Within hybrid DFT (HSE06), K2CdSiTe4 [Fmm2] is found to have a theoretical band gap of 1.38 eV.
In6PAs5 [R3] was studied in PBE0, where its onset of strong absorption (10 per μm) equals 2.727 eV, its reflectance at 589 nm equals 29.13 %, its refractive index at 589 nm equals 3.321, its extinction coefficient at 589 nm equals 0.268, its refractive index at 193 nm equals 2.131 and its extinction coefficient at 193 nm equals 2.875.
Within DFT (r2SCAN), ScBiGa2O6 [P-3] (on the lattice of YScGa2O6) is found to have an electron effective mass of 1.04 electron masses.
Within rev-vdW-DF2, ReTiS4 [P-3m1, trigonal] is found to have a lattice constant a of 3.293 Å, a lattice constant c of 23.57 Å, a density of 5.435 g/cm³ and a mean distance to the nearest neighbour of 2.412 Å.
Within DFT-LDA, La2Cu2PbSn [P-6m2] (-0.8% biaxial strain in the (0001) plane) is found to have a theoretical band gap of 0.00 eV.
Within DFT (r2SCAN), Hg2Cd2MgS5 [R3m, rhombohedral] (under 2 GPa pressure) is found to have an electron effective mass of 0.12 electron masses.
Within DFT (r2SCAN), MnRb3Cl5 [I4/mcm, tetragonal] is found to have a density of 2.897 g/cm³, a mean distance to the nearest neighbour of 2.787 Å, a lattice constant a of 8.781 Å, a lattice constant c of 14.53 Å and a mean distance from the Rb site to its first shell of neighbours of 3.480 Å.
Within PET-OMat-S (machine-learned potential), In2AlMnEu [P4/mmm, tetragonal] is found to have a formation energy of -0.14 eV per atom.
Within DFT (r2SCAN), Au6MnTa [C2/m, monoclinic] is found to have a bulk modulus of 164 GPa.
BiAu2Ba4P [Pmmm, orthorhombic] ([001], [010] shear strain component = +2.25%) was studied in DFT (PBEsol), where its energy relative to the unstrained cell equals 0.949 meV/atom and its shear stress equals 0.438 GPa.
Al4N2AsSb [P3m1, trigonal] was studied in DFT (PBEsol), where its volume equals 15.8 Å³ per atom.
MgCdSTe [I-4m2, tetragonal] (under 2 GPa pressure) was studied in DFT (PBEsol), where its volume equals 22.0 Å³ per atom.
AlGaS3 [Cmc21, orthorhombic] was studied in SCAN, where its theoretical band gap equals 3.01 eV.
CoSbSe4 [C2/m, monoclinic] was studied in hybrid DFT (HSE06) (remark: doubtful: it includes the strain energy of another functional's geometry), where its formation energy equals -0.20 eV per atom.
Within GAM, Pb4HgSe5 [I4/mmm] is found to have a density of states within about 0.2 eV of the Fermi level of 0.097 states/eV per atom.
Nb3TeI7 [P3m1, trigonal] was studied in HSE06+D3(BJ), where its theoretical band gap equals 1.20 eV.